Simulation summary

| formula | case | functional | remark | result |
|---|---|---|---|---|
| La_Zr in the TiN(001)–m-ZrO2(010)–TiN(001) capacitor stack | distance to the outermost electrode plane 10.7 Å, interface 2, in ZrO2 (monoclinic), coordination 7 O, sheet density 9.2×10¹³ cm⁻² | LAK | one site in one model | charge state at the electrode's Fermi level -1 e; number of Bader electrons that the electrode gains from the defect -0.38; Bader charge of the La atom 2.17 e |
| non-crystalline In–Ga–Zn oxide with [In]:[Ga]:[Zn] = 1:3:6 | Ga atom (neighbours O at 1.83, 1.92, 1.92 and 2.12 Å; nearest metal In at 2.94 Å; 1.5 Å from the defect) at an O vacancy (charge +1; the missing O was bonded to 2 Ga and 1 Zn; nearest metals Ga at 1.5 Å, Ga at 1.6 Å, Zn at 3.0 Å, Zn at 3.1 Å and Zn at 3.5 Å) | LAK on r2SCAN geometries | not checked against measurements; a learned potential made the glass; the isotropic part lacks core polarization; this form is never the stable one in HSE06 | isotropic ⁶⁹Ga hyperfine coupling 626 MHz; principal ⁶⁹Ga hyperfine value (smallest in size) 596 MHz; principal ⁶⁹Ga hyperfine value (middle in size) 597 MHz; principal ⁶⁹Ga hyperfine value (largest in size) 686 MHz |